bare W(110), surface W atom (bonded to 10 W, and to Cl of the adsorbate; level with the adsorbate-free surface's top heavy atom; one of 6 alike) beside intact adsorbed MoCl5, coverage 0.88 per nm²
functional: r2SCAN on r2SCAN+rVV10 geometries
remark: may be in another magnetic state; at best metastable, as a reacted form is lower
ground-state Bader charge of W: 0.10 e
Bader atomic charge q(W) in the core-hole final state, hole charge counted: -0.47 e
range of initial-state W 4f7/2 core-level shifts among like atoms (max − min): 0.23 eV